TlUTe2Br [P21/m, no. 11] | r²SCAN+rVV10 shifted to the HSE06 gap | static index of refraction (electronic only) 2.69 | electronic contribution to the dielectric constant 7.26 | n(589 nm) 3.04 | Δn (long-wavelength limit) 0.357 | optical anisotropy Δn (589 nm) 0.705 | lowest photon energy with direct absorption coefficient α_dir ≥ 1 μm⁻¹ 1.77 eV
LaAcCrN4 [P21/m] | r²SCAN shifted to the HSE06 gap | static index of refraction (electronic only) 2.62 | electronic contribution to the dielectric constant 6.87 | n(589 nm) 2.81 | Δn (long-wavelength limit) 0.071 | optical anisotropy Δn (589 nm) 0.105 | Abbe number 10
potassium gallium oxide (K2Ga4O7) [P-31m, no. 162] | r²SCAN shifted to the HSE06 gap | static index of refraction (electronic only) 1.80 | electronic contribution to the dielectric constant 3.25 | n(589 nm) 1.83 | Δn (long-wavelength limit) 0.031 | optical anisotropy Δn (589 nm) 0.033 | Abbe number 46
scandium gallium nitride (ScGa7N8) [Cm, no. 8] | r²SCAN shifted to the HSE06 gap | static index of refraction (electronic only) 2.27 | electronic contribution to the dielectric constant 5.14 | n(589 nm) 2.34 | Δn (long-wavelength limit) 0.018 | optical anisotropy Δn (589 nm) 0.021 | Abbe number 23
wurtzstannite CZTS | r²SCAN shifted to the HSE06 gap | static index of refraction (electronic only) 2.74 | electronic contribution to the dielectric constant 7.50 | n(589 nm) 2.90 | Δn (long-wavelength limit) 0.141 | optical anisotropy Δn (589 nm) 0.289 | lowest photon energy with direct absorption coefficient α_dir ≥ 1 μm⁻¹ 1.29 eV; vs measured: Cu2ZnSnS4 (I-4): refractive index 2.817 (at 590.4 nm, 300 K, spectroscopic ellipsometry), electronic permittivity 6.95 (Sellmeier extrapolation to infinite wavelength, spectroscopic ellipsometry)
Na2Ba(SeO3)2 [P-1, no. 2] | r²SCAN shifted to the HSE06 gap | static index of refraction (electronic only) 1.72 | electronic contribution to the dielectric constant 2.96 | n(589 nm) 1.75 | Δn (long-wavelength limit) 0.132 | optical anisotropy Δn (589 nm) 0.142 | Abbe number 38
TbYSi2O7 [C2, no. 5] | r²SCAN shifted to the HSE06 gap | static index of refraction (electronic only) 1.71 | electronic contribution to the dielectric constant 2.93 | n(589 nm) 1.73 | Δn (long-wavelength limit) 0.054 | optical anisotropy Δn (589 nm) 0.056 | Abbe number 64
Ba5Sb2OSe [P4/mmm, no. 123] | r²SCAN+rVV10 shifted to the HSE06 gap | static index of refraction (electronic only) 2.70 | electronic contribution to the dielectric constant 7.28 | n(589 nm) 3.28 | Δn (long-wavelength limit) 0.020 | optical anisotropy Δn (589 nm) 0.238 | lowest photon energy with direct absorption coefficient α_dir ≥ 1 μm⁻¹ 1.17 eV
Li4SeS [P4/mmm] | r²SCAN shifted to the HSE06 gap | static index of refraction (electronic only) 1.98 | electronic contribution to the dielectric constant 3.93 | n(589 nm) 2.04 | Δn (long-wavelength limit) 0.004 | optical anisotropy Δn (589 nm) 0.004 | Abbe number 24
lanthanum bismuth titanium oxide (LaBi3Ti3O12) [Pc, no. 7] | r²SCAN shifted to the HSE06 gap | static index of refraction (electronic only) 2.33 | electronic contribution to the dielectric constant 5.42 | n(589 nm) 2.40 | Δn (long-wavelength limit) 0.035 | optical anisotropy Δn (589 nm) 0.044 | Abbe number 24
barium tungsten oxide (Ba2W3O10) [C2/m, no. 12] | r²SCAN+U shifted to the HSE06 gap | static index of refraction (electronic only) 2.42 | electronic contribution to the dielectric constant 5.84 | n(589 nm) 2.41 | Δn (long-wavelength limit) 0.219 | optical anisotropy Δn (589 nm) 0.253 | lowest photon energy with direct absorption coefficient α_dir ≥ 1 μm⁻¹ 1.10 eV
lithium silver palladium bromide (LiAgPdBr6) [P-31c, no. 163] | r²SCAN+rVV10 shifted to the HSE06 gap | static index of refraction (electronic only) 3.11 | electronic contribution to the dielectric constant 9.66 | n(589 nm) 2.31 | Δn (long-wavelength limit) 0.082 | optical anisotropy Δn (589 nm) 0.373 | lowest photon energy with direct absorption coefficient α_dir ≥ 1 μm⁻¹ 1.34 eV
α-trisodium phosphate [P-421c, no. 114] | r²SCAN shifted to the HSE06 gap | static index of refraction (electronic only) 1.51 | electronic contribution to the dielectric constant 2.29 | n(589 nm) 1.52 | Δn (long-wavelength limit) 0.004 | optical anisotropy Δn (589 nm) 0.005 | Abbe number 72; vs measured: refractive index 1.508 (at 589 nm, greatest principal value)
K2Cr2HAsO10 [P3221] | r²SCAN shifted to the HSE06 gap | static index of refraction (electronic only) 1.81 | electronic contribution to the dielectric constant 3.29 | n(589 nm) 1.86 | Δn (long-wavelength limit) 0.061 | optical anisotropy Δn (589 nm) 0.065 | Abbe number 23
NaBaB9O15 [R3c] | r²SCAN shifted to the HSE06 gap | static index of refraction (electronic only) 1.53 | electronic contribution to the dielectric constant 2.33 | n(589 nm) 1.54 | Δn (long-wavelength limit) 0.004 | optical anisotropy Δn (589 nm) 0.004 | Abbe number 82
MgAl2GeO6 [C2/c, no. 15] | r²SCAN shifted to the HSE06 gap | static index of refraction (electronic only) 1.68 | electronic contribution to the dielectric constant 2.81 | n(589 nm) 1.69 | Δn (long-wavelength limit) 0.059 | optical anisotropy Δn (589 nm) 0.061 | Abbe number 55
rubidium iron tin bromide (Rb2FeSnBr6) [Immm, no. 71] | r²SCAN+U+rVV10 shifted to the HSE06 gap | static index of refraction (electronic only) 2.05 | electronic contribution to the dielectric constant 4.22 | n(589 nm) 2.21 | lowest photon energy with direct absorption coefficient α_dir ≥ 1 μm⁻¹ 2.73 eV | calculated blueshift of the absorption onset from the bandgap 0.14 eV | lowest photon energy with direct absorption coefficient α_dir ≥ 10 μm⁻¹ 2.94 eV
LaSi2P6 [Cmc21, no. 36] | r²SCAN shifted to the HSE06 gap | static index of refraction (electronic only) 3.26 | electronic contribution to the dielectric constant 10.6 | n(589 nm) 3.84 | Δn (long-wavelength limit) 0.154 | optical anisotropy Δn (589 nm) 0.227 | lowest photon energy with direct absorption coefficient α_dir ≥ 1 μm⁻¹ 1.55 eV
C4H11NO2S [Pmn21, no. 31] | r²SCAN+rVV10 shifted to the HSE06 gap | static index of refraction (electronic only) 1.59 | electronic contribution to the dielectric constant 2.54 | n(589 nm) 1.61 | Δn (long-wavelength limit) 0.021 | optical anisotropy Δn (589 nm) 0.021 | Abbe number 69
cesium mercury palladium chloride (Cs2Hg2PdCl8) [C2/m, no. 12] | r²SCAN+rVV10 shifted to the HSE06 gap | static index of refraction (electronic only) 1.84 | electronic contribution to the dielectric constant 3.40 | n(589 nm) 1.89 | Δn (long-wavelength limit) 0.190 | optical anisotropy Δn (589 nm) 0.210 | Abbe number 28
strontium magnesium phosphide (SrMg2P2) [P-3m1, no. 164] | r²SCAN shifted to the HSE06 gap | static index of refraction (electronic only) 2.60 | electronic contribution to the dielectric constant 6.75 | n(589 nm) 2.85 | Δn (long-wavelength limit) 0.037 | optical anisotropy Δn (589 nm) 0.045 | lowest photon energy with direct absorption coefficient α_dir ≥ 1 μm⁻¹ 2.99 eV
Sb3PoO9 [Cmcm, no. 63] | r²SCAN shifted to the HSE06 gap | static index of refraction (electronic only) 2.16 | electronic contribution to the dielectric constant 4.65 | n(589 nm) 2.75 | Δn (long-wavelength limit) 0.217 | optical anisotropy Δn (589 nm) 0.552 | lowest photon energy with direct absorption coefficient α_dir ≥ 1 μm⁻¹ 1.92 eV
Sr3Ga3Ge2TaO14 [P321, no. 150] | r²SCAN shifted to the HSE06 gap | static index of refraction (electronic only) 1.80 | electronic contribution to the dielectric constant 3.25 | n(589 nm) 1.83 | Δn (long-wavelength limit) 0.055 | optical anisotropy Δn (589 nm) 0.060 | Abbe number 45
MgCrSiO5 [C2/c, no. 15] | r²SCAN+U shifted to the HSE06 gap | static index of refraction (electronic only) 2.21 | electronic contribution to the dielectric constant 4.90 | n(589 nm) 2.96 | Δn (long-wavelength limit) 0.622 | optical anisotropy Δn (589 nm) 2.001 | lowest photon energy with direct absorption coefficient α_dir ≥ 1 μm⁻¹ 1.80 eV